Simulation summary

Formula	Space group	Case	Functional	Remark	Result
S on Cl-saturated Si(100)-2×1 (one Cl per dimer atom)	-	0.85/nm² coverage	r²SCAN+rVV10	not checked against measurements; a bond of the surface opens	adsorption energy (negative if bound) -4.21 eV
α-cristobalite SiO2(101) with 4.9 single silanols per nm²	-	band of the rock of CH3 bonded to C (the lower in wavenumber of 2 such; 2 modes per cell) at the reacting site after the step O-H* + Hf(MeCp)2Me(OMe) → O-Hf(MeCp)2(OMe)* + CH4, 1.6 nm² cell	r²SCAN+rVV10	the product may have lower forms	share of the named motion in the band 65 %
bond-breaking step that turns adsorbed CH<sub>3</sub>N(CH<sub>2</sub>)CH<sub>3</sub> into adsorbed CH<sub>3</sub>N(CH)CH<sub>3</sub> plus hydrogen adatom on Al/Co-terminated CoAl(110)	-	-	harmonic transition-state theory on r²SCAN+rVV10//rev-vdW-DF2	the same calculation in rev-vdW-DF2 missed its lab check on barriers; the slab's lower magnetic state isn't used	log10 of the forward rate constant in s⁻¹ (200 °C) 11.4; log10 of the forward rate constant in s⁻¹ (300 °C) 11.8; log10 of the forward rate constant in s⁻¹ (400 °C) 12.0; log10 of the backward rate constant in s⁻¹ (300 °C, per site at unit coverages) 7.8
gas-phase reaction Pt(acac)2 + HF → PtF(acac) + Hacac	-	acac: acetylacetonato	transition-state theory on ωB97M-V//PBE0-D3(BJ)	not checked against measurements; the saddle lies below the separated products; a lower saddle may have been missed; the barrier from the reactants' complex may be much higher	log10 of the rate per molecule in s⁻¹ under 100 Pa of the co-reactant (200 °C) -9.9; log10 of the rate per molecule in s⁻¹ under 100 Pa of the co-reactant (300 °C) -6.3; log10 of the rate per molecule in s⁻¹ under 100 Pa of the co-reactant (400 °C) -4.3
Ti substituting for Al at the metastable form of the coincidence interface of RuAl(110) with O-terminated α-quartz SiO2(0001)	-	areal solute density 1/1.26 nm⁻², commensurate 10:6 surface cells, θ = 0°, ε(SiO<sub>2</sub>) = 1.1%, -1%	DFT (r2SCAN)	not checked against measurements; an idealized interface, with no sites tried inside the SiO2; the partner has distorted; the clean interface may be only metastable; may not be fully relaxed; the host has moments that may be an artifact; the interface was relaxed in a higher electronic state	segregation energy from a substitutional site in bulk RuAl (negative if bound) (most stable site) 0.03 eV
triclinic HfZrO<sub>4</sub>	#2	gold-for-zirconium substitution, ordered alloy	DD-RSH-CAM	-	zero phonon line (hole capture at charge -2) 3.80 eV; relaxation energy (hole capture at charge -2) 1.40 eV; mean phonon energy (hole capture at charge -2) 65 meV; lower bound on the Huang Rhys factor (hole capture at charge -2) 21.5; classical barrier to nonradiative capture (hole capture at charge -2) 1.03 eV; emission peak if radiative (hole capture at charge -2) 2.40 eV
dissociation of adsorbed CH<sub>2</sub>C(O)CHCHCHCH into adsorbed CH<sub>2</sub>C(O)CHCCHCH and H on Rh(111)	-	-	rev-vdW-DF2	not checked against measurements	reaction energy (each species adsorbed separately) -0.07 eV
cubic Y<sub>2</sub>O<sub>3</sub>	#206	complex of an oxygen vacancy defect and an yttrium vacancy defect, lowest-energy configuration for each charge state	hybrid DFT (HSE06)	the supercell may bias an open shell's anisotropy; not checked against measurements	transition level above the valence band top at a hydrostatic volume change of -1.5% (-2/-3) 5.482 eV; transition level above the valence band top at a hydrostatic volume change of +1.5% (-2/-3) 5.374 eV; transition level above the valence band top at -2% biaxial strain in the (001) plane in the most favourable orientation (-2/-3) 5.477 eV; transition level above the valence band top at +2% biaxial strain in the (001) plane in the most favourable orientation (-2/-3) 5.333 eV; transition level above the valence band top at -1% strain under uniaxial stress along [110] in the most favourable orientation (-2/-3) 5.429 eV; transition level above the valence band top at +1% strain under uniaxial stress along [110] in the most favourable orientation (-2/-3) 5.390 eV
monoclinic HfO2	P21/c	P on O's site, on the O site with 3 Hf neighbours at a mean 2.08 Å, net spin 0 μB at charge +3 and 1 μB at charge +2, in a metastable form at charge +3	HISS	it has rearranged away from the named sites; one charge is never the lowest (negative U); the host also self-traps holes; such values missed their lab check	vertical emission energy if radiative (hole capture at charge +2) 1.30 eV; vertical photoionization energy (hole release from charge +3) 5.26 eV
a free-standing (001) film of 6 cation layers cut from antipolar orthorhombic (Pbca) ZrO2	-	indexed on a 10.1 × 5.3 × 5.1 Å cell, with 2 H2O taken up on each face per 53 Å² cell	PBEsol on r²SCAN+rVV10 geometries	not checked against measurements; sensitive to the arrangement of H	magnitude of the difference between its faces' vacuum levels 0.00 eV
low-density amorphous InGaZnO<sub>4</sub> (5.53 g/cm³)	-	O atom (bonded to 1 In, 1 Ga and 1 Zn; 2.75 Å from the defect) at an O vacancy (charge +2; the missing O was bonded to 2 In and 1 Zn; nearest metals In at 2.2 Å, In at 2.4 Å, Zn at 2.6 Å, Zn at 3.7 Å and Zn at 3.7 Å)	DFT (r2SCAN)	such values missed their lab check; a learned potential made the glass	quadrupole coupling C_Q of ¹⁷O 5.51 MHz; field-gradient asymmetry η 0.57
CCCC on Si-terminated MnP-type RhSi(011), axes b < a < c	-	-	rev-vdW-DF2	-	net Bader charge on the adsorbate -1.67 e; work function change on adsorption (one adsorbate per 1.58 nm²) 0.27 eV; highest harmonic wavenumber of the adsorbate 1960 cm-1
pseudomorphic GaP on Si(001)	-	model's 32 P atoms bonded to four Ga in the GaP in a stack	PBEsol on HSE06 geometries	atoms' shifts narrowly missed their lab check; one small model of the interface	mean initial-state P 2p binding-energy shift (relative to the mean line inside the GaP) 0.00 eV; lowest initial-state P 2p binding-energy shift (relative to the mean line inside the GaP) -0.01 eV; highest initial-state P 2p binding-energy shift (relative to the mean line inside the GaP) 0.01 eV
O-covered Mo(110) (0.50 ML, threefold sites, 2×1)	-	surface Mo atom (bonded to O and 10 Mo, and to Cl of the adsorbate; 1.1 Å below the adsorbate-free surface's top heavy atom; one of 2 alike) beside reacted AlCl3 (split into AlCl2 (on O) and Cl (on Mo)), adsorption density 0.89 nm⁻²	r²SCAN+rVV10	other products may be lower	bond length Mo-O 2.07 Å; shortest bond length Mo-Mo 2.61 Å; longest bond length Mo-Mo 3.23 Å; bond length Mo-Cl (to the adsorbate) 2.64 Å
hcp Ru (21-31) twin boundary, P segregant	-	solute concentration at the boundary of 1 atom/0.93 nm²	DFT (r2SCAN)	only its sign was checked against measurements; the host has moments that may be an artifact	Rice-Wang change in the work of separation per solute atom (negative if embrittling) (solute left where the cleavage finds it) -1.23 eV; change in the work of separation per area (solute left where the cleavage finds it) -0.21 J/m²
otherwise H-covered Si(001)-2×1	-	reaction GeH3* + H* → GeH2* + H2(g) (elimination from an adsorbed fragment; the group's H leaves with the other site's H) at neighbouring atoms of two dimers in one row (Ge-GeH3 and Ge-H), 2.36 nm² cell	HSE06-D3(BJ)//r²SCAN+rVV10 with a ωB97M-V cluster correction	not checked against measurements	reaction energy (to the separated products) 1.03 eV; reaction energy (to the adsorbed products, before desorption) 1.00 eV; desorption energy of the gaseous product 0.03 eV
two-atom system of uncharged He and Br in free space	-	lowest-lying state found, measured from the free-atom dissociation limit	scalar-relativistic ωB97M-V	not checked against measurements	interaction energy (0.07 Å apart) 8452.5 eV; interaction energy (0.1 Å apart) 4952.5 eV; interaction energy (0.125 Å apart) 3448.9 eV; interaction energy (0.15 Å apart) 2505.4 eV; interaction energy (0.2 Å apart) 1432.7 eV; interaction energy (0.25 Å apart) 891.1 eV
ScF<sub>3</sub>(100) surface at its five-coordinated site	-	reaction Sc(HCOO)3* → Sc vacancy + Sc(HCOO)3(g) at a top Sc atom (originally bonded to 5 F), 1.62 nm² supercell	RPBE//r²SCAN+rVV10	not checked against measurements; a state may be metastable; the vacancy's form may be peculiar to r2SCAN+rVV10	desorption energy of the etch product 3.68 eV
amorphous form of Ga<sub>2</sub>O<sub>3</sub>	-	Ga atom (bonded to 4 O; 3.99 Å from the defect) at interstitial H (charge +1; as a hydroxyl; nearest metals Ga at 2.3 Å, Ga at 2.3 Å, Ga at 2.8 Å, Ga at 2.8 Å and Ga at 3.2 Å)	DFT (r2SCAN)	not checked against measurements; a learned potential made the glass; without the cell's charged background, about 0.2 eV higher per unit of positive charge; with the core hole its sign may differ	initial-state Ga 1s binding-energy shift (relative to its element's mean in the defect-free film) 0.64 eV; initial-state Ga 1s binding-energy shift (relative to the same atom without the defect) 0.13 eV
polar orthorhombic ZrO<sub>2</sub> (space group 29) with cation-site Fe at 18.8% and compensating O vacancies on 4.69% of the O sublattice	-	fully relaxed, single Zr<sub>26</sub>Fe<sub>6</sub>O<sub>61</sub> SQS	r²SCAN+rVV10	not checked against measurements	lattice constant a 5.242 Å; lattice constant b 5.026 Å; lattice constant c 5.067 Å
two-atom system of uncharged As and Tl in free space	-	lowest-lying state found, measured from the free-atom dissociation limit	scalar-relativistic CCSD(T)	not checked against measurements	interaction energy (0.9 Å apart) 363.5 eV; interaction energy (1 Å apart) 224.3 eV
polar orthorhombic (Pca21) ZrO2 with Lu on 12.5% of the cation sites and compensating vacancies on 3.12% of the O sites	-	stress-free, one quasi-random Zr28Lu4O62 cell, single domain, axis 1 the long one and 3 along the polarization as counted from fluorite	DFT (PBEsol)	not checked against measurements; uncertain, as one strain is very soft; functionals disagree widely	piezoelectric constant d33 -0.7 pm/V
corundum (Al<sub>2</sub>O<sub>3</sub>)	-	copper-for-aluminum substitution, charge -1, spin 1/2, about C1 symmetry, nucleus: Al with 6 O at 1.84 to 1.98 Å, 3.54 Å from the atom with the most spin	hybrid DFT (HSE06)	-	quadrupole coupling eQVzz/h of ²⁷Al 2.38 MHz; field-gradient asymmetry η 0.79; net spin on the atom (in its Voronoi cell) 0.002 electrons; net p spin on the atom (in its PAW sphere) 0.001 electrons; net d spin on the atom (in its PAW sphere) 0.001 electrons
β-Si<sub>3</sub>N<sub>4</sub>(0001) (NH<sub>2</sub>: 6.0 nm⁻², NH: 6.0 nm⁻²)	-	band of the antisymmetric N-H stretch of weakly hydrogen-bonded NH2 bonded to Si (3 modes per cell) at the reacting site before the step N-H* + Si(nPr)Cl3 → N-Si(nPr)Cl2* + HCl, 1.5 nm² surface cell	r²SCAN+rVV10	such values missed their lab check in r2SCAN+rVV10; rough for a hydrogen-bonded group	anharmonic wavenumber (Morse estimate) 3441 cm-1